Calculated properties

transition-state theory on HSE06-D3(BJ)//r²SCAN+rVV10 predicts that the reaction NH2* + aniline → NHPh* + NH3 on NH2-covered SiO2(101) in the α-cristobalite phase with an areal density of 4.9 NH2/nm² (lateral cell area 1.63 nm², under 10 Pa of gas) (remark: not checked against measurements; the slab has a lower form; the surface is metastable, as it has a lower form) has a Arrhenius activation energy of desorption of the gaseous product (250 °C) of 0.33 eV and a log10 of the rate constant of desorption of the gaseous product in s⁻¹ (250 °C) of 12.0.
transition-state theory on r²SCAN+rVV10 gives the reaction N-H* + WOCl4 → N-WOCl3* + HCl on a-Si3N4 slab terminated by NH2 (4.3 nm⁻²) and NH (4.3 nm⁻²) (lateral cell area 1.16 nm², under 10 Pa of gas) (remark: not checked against measurements; its edge-sharing tetrahedra may be unusually reactive; one patch of a glass that a learned potential made; the slab has a lower form) a Arrhenius activation energy of desorption of the gaseous product (250 °C) of 0.23 eV, a log10 of the prefactor of desorption of the gaseous product in s⁻¹ (250 °C) of 14.5 and a log10 of the rate constant of desorption of the gaseous product in s⁻¹ (250 °C) of 12.3.
transition-state theory on optB88-vdW//r²SCAN+rVV10 predicts that the reaction O-H* + Ru(EtCp)2 → O-Ru(EtCp)* + EtCpH (Ru(EtCp)2 = bis(ethylcyclopentadienyl)ruthenium) at a full inhibitor layer of trimethoxy(propyl)silane (bound by Si(nPr)(OMe)3 + H* → SiC5H13O2* + CH4O; 2.5 per nm²), less one molecule per cell, on amorphous HfO2 with 6.7 OH/nm² (lateral cell area 1.19 nm², under 10 Pa of gas) (remark: not checked against measurements; a surface atom is drawn up, over an unknown barrier; one patch of a glass that a learned potential made; the separated products may be too high; with estimated vibrations) has a Arrhenius activation energy of desorption of the gaseous product (250 °C) of 1.35 eV and a log10 of the rate constant of desorption of the gaseous product in s⁻¹ (250 °C) of 5.7.
transition-state theory on optB88-vdW//r²SCAN+rVV10 predicts that the reaction O-H* + MoO2Cl2 → O-MoO2Cl* + HCl at a full inhibitor layer of butyltrihydroxysilane (bound by Si(nBu)(OH)3 + OH* → SiC4H11O3* + H2O; 3.6 per nm²), less one molecule per cell, on amorphous Al2O3 with 7.2 OH per nm² (1.11 nm² cell, gas at 10 Pa) (remark: not checked against measurements; one patch of a glass that a learned potential made; the separated products may be too high; the slab has a lower form; with estimated vibrations) has a Arrhenius activation energy of desorption of the gaseous product (400 °C) of 0.38 eV and a log10 of the rate constant of desorption of the gaseous product in s⁻¹ (400 °C) of 12.2.